Simulation summary

Calculations on Ti4Pd4Au (I4/mmm) with r²SCAN yield a reflectivity (450 nm) of 54 %, a reflectivity (550 nm) of 55 %, a reflectivity (633 nm) of 53 % and a reflectivity (650 nm) of 53 %. Calculations on La3AsTe2 (Immm) with r²SCAN+rVV10 yield a reflectivity (450 nm) of 25 %, a reflectivity (550 nm) of 22 %, a reflectivity (633 nm) of 16 % and a reflectivity (650 nm) of 15 %. With r²SCAN, we obtain for ScRuIrSi (F-43m, no. 216) a reflectivity (450 nm) of 40 %, a reflectivity (550 nm) of 52 %, a reflectivity (633 nm) of 51 % and a reflectivity (650 nm) of 52 %. With r²SCAN, we obtain for NdFe2Si2 (I4/mmm) a reflectivity (450 nm) of 42 %, a reflectivity (550 nm) of 42 %, a reflectivity (633 nm) of 45 % and a reflectivity (650 nm) of 45 %. With r²SCAN, we obtain for La4In3Sn (I4/mmm, no. 139) a reflectivity (450 nm) of 58 %, a reflectivity (550 nm) of 57 %, a reflectivity (633 nm) of 62 % and a reflectivity (650 nm) of 62 %. Calculations on Sc2VGaC (P4/mmm, no. 123) with r²SCAN yield a reflectivity (450 nm) of 49 %, a reflectivity (550 nm) of 50 %, a reflectivity (633 nm) of 48 % and a reflectivity (650 nm) of 48 %. With r²SCAN, we obtain for La2Cu3Ga (Fmmm) a reflectivity (450 nm) of 44 %, a reflectivity (550 nm) of 55 %, a reflectivity (633 nm) of 71 % and a reflectivity (650 nm) of 73 %. With r²SCAN, we obtain for Hf2Nb2Pd (I4/mmm, no. 139) a reflectivity (450 nm) of 57 %, a reflectivity (550 nm) of 58 %, a reflectivity (633 nm) of 60 % and a reflectivity (650 nm) of 60 %. With r²SCAN, we obtain for TaW2Mo3 (P4/mmm, no. 123) a reflectivity (450 nm) of 56 %, a reflectivity (550 nm) of 53 %, a reflectivity (633 nm) of 58 % and a reflectivity (650 nm) of 59 %. With r²SCAN, we obtain for CaLa2Pt (Cmcm) a reflectivity (450 nm) of 49 %, a reflectivity (550 nm) of 62 %, a reflectivity (633 nm) of 61 % and a reflectivity (650 nm) of 62 %. With r²SCAN, we obtain for Ti2V4Al3C3 (C2/c) a reflectivity (450 nm) of 46 %, a reflectivity (550 nm) of 47 %, a reflectivity (633 nm) of 46 % and a reflectivity (650 nm) of 46 %. With r²SCAN, we obtain for YNi2Si3 (I4/mmm, no. 139) a reflectivity (450 nm) of 43 %, a reflectivity (550 nm) of 40 %, a reflectivity (633 nm) of 49 % and a reflectivity (650 nm) of 50 %. Calculations on Th2CuSi3 (P-6m2, no. 187) with r²SCAN yield a reflectivity (450 nm) of 58 %, a reflectivity (550 nm) of 56 %, a reflectivity (633 nm) of 57 % and a reflectivity (650 nm) of 57 %. Calculations on Co4PdPt4 (I4/mmm, no. 139) with r²SCAN yield a reflectivity (450 nm) of 67 %, a reflectivity (550 nm) of 71 %, a reflectivity (633 nm) of 73 % and a reflectivity (650 nm) of 73 %. Calculations on CaRhSn3 (I4mm) with r²SCAN yield a reflectivity (450 nm) of 54 %, a reflectivity (550 nm) of 55 %, a reflectivity (633 nm) of 53 % and a reflectivity (650 nm) of 54 %. Calculations on MgCuAu4Al2 (R-3m, no. 166) with r²SCAN yield a reflectivity (450 nm) of 72 %, a reflectivity (550 nm) of 67 %, a reflectivity (633 nm) of 66 % and a reflectivity (650 nm) of 66 %. Calculations on SrSnP (P4/nmm, no. 129) with r²SCAN+rVV10 yield a reflectivity (450 nm) of 32 %, a reflectivity (550 nm) of 41 %, a reflectivity (633 nm) of 40 % and a reflectivity (650 nm) of 38 %. Calculations on Au2CuAl (Cm, no. 8) with r²SCAN yield a reflectivity (450 nm) of 54 %, a reflectivity (550 nm) of 64 %, a reflectivity (633 nm) of 71 % and a reflectivity (650 nm) of 72 %. Calculations on Ca4Zn (I4/mmm) with r²SCAN yield a reflectivity (450 nm) of 50 %, a reflectivity (550 nm) of 71 %, a reflectivity (633 nm) of 77 % and a reflectivity (650 nm) of 77 %. Calculations on Y4SiTeS2 (P2/m, no. 10) with r²SCAN yield a reflectivity (450 nm) of 29 %, a reflectivity (550 nm) of 31 %, a reflectivity (633 nm) of 34 % and a reflectivity (650 nm) of 33 %. Calculations on PrAgAl2 (R-3m, no. 166) with r²SCAN yield a reflectivity (450 nm) of 56 %, a reflectivity (550 nm) of 55 %, a reflectivity (633 nm) of 53 % and a reflectivity (650 nm) of 53 %. With r²SCAN, we obtain for BaCuTe2S4 (I-42m, no. 121) a reflectivity (450 nm) of 30 %, a reflectivity (550 nm) of 31 %, a reflectivity (633 nm) of 42 % and a reflectivity (650 nm) of 44 %. Calculations on YFeCo (Imma, no. 74) with r²SCAN yield a reflectivity (450 nm) of 55 %, a reflectivity (550 nm) of 56 %, a reflectivity (633 nm) of 59 % and a reflectivity (650 nm) of 59 %. Calculations on TbAs (Fm-3m) with r²SCAN yield a reflectivity (450 nm) of 35 %, a reflectivity (550 nm) of 35 %, a reflectivity (633 nm) of 36 % and a reflectivity (650 nm) of 37 %. Calculations on Ca2La6CoRu (Fm-3m, no. 225) with r²SCAN yield a reflectivity (450 nm) of 53 %, a reflectivity (550 nm) of 52 %, a reflectivity (633 nm) of 50 % and a reflectivity (650 nm) of 51 %. With r²SCAN, we obtain for Ru3P2 (P-3m1, no. 164) a reflectivity (450 nm) of 47 %, a reflectivity (550 nm) of 47 %, a reflectivity (633 nm) of 44 % and a reflectivity (650 nm) of 43 %. Calculations on La2Ag2Sn (P4/mbm, no. 127) with r²SCAN yield a reflectivity (450 nm) of 49 %, a reflectivity (550 nm) of 52 %, a reflectivity (633 nm) of 53 % and a reflectivity (650 nm) of 54 %. With r²SCAN, we obtain for Ba4Pt2Ag5 (P2/m, no. 10) a reflectivity (450 nm) of 44 %, a reflectivity (550 nm) of 43 %, a reflectivity (633 nm) of 46 % and a reflectivity (650 nm) of 46 %. With r²SCAN, we obtain for Ti3TaMn (C2/m, no. 12) a reflectivity (450 nm) of 57 %, a reflectivity (550 nm) of 58 %, a reflectivity (633 nm) of 58 % and a reflectivity (650 nm) of 57 %. Calculations on Cr5B3 (I4/mcm, no. 140) with r²SCAN yield a reflectivity (450 nm) of 53 %, a reflectivity (550 nm) of 51 %, a reflectivity (633 nm) of 52 % and a reflectivity (650 nm) of 53 %. With r²SCAN, we obtain for HfTaAl2 (P4/mmm, no. 123) a reflectivity (450 nm) of 44 %, a reflectivity (550 nm) of 53 %, a reflectivity (633 nm) of 57 % and a reflectivity (650 nm) of 58 %. Calculations on Ni2As (Cmc21, no. 36) with r²SCAN yield a reflectivity (450 nm) of 48 %, a reflectivity (550 nm) of 58 %, a reflectivity (633 nm) of 59 % and a reflectivity (650 nm) of 59 %.